compound; space group; system; theory; remark; low-frequency dielectric constant; experiment
KBrCl2; R-3m; -; r²SCAN; -; 12.4; -
InAl3Ga2N6; Cm; -; r2SCAN+D3(BJ); -; 9.4; -
Al6WO12; R-3; at 4 GPa; GGA-PBEsol; -; 19.7; -
beta-Ge3N4; P63/m; at 5 GPa; r2SCAN+D3(BJ)-ATM; -; 9.3; Ge3N4 (phase not stated): static permittivity = 6.5 (film)
CuAlS2; P42/m; -; r2SCAN+D4; -; 5.8; CuAlS2 (I-42d): static permittivity = 7
Na3AgBr3I; Cm; -; r²SCAN; -; 4.3; -
Rb2PdCl3Br; Amm2; -; GGA-PBEsol; -; 5.1; -
Y2NBr3; C2/m; -; r²SCAN; -; 7.9; -
Mg4Se7O; R3; -; GGA-PBEsol; doubtful; 13.9; -
LaLuV2O8; I-4m2; under biaxial strain of +0.5% in the (001) plane; GGA-PBEsol; -; 13.2; -
MgGeAsP; I212121; -; r2SCAN+D3(BJ); -; 11.2; -
CsK2InCl6; R3; under biaxial strain of -1% in the (0001) plane; r²SCAN; -; 5.5; -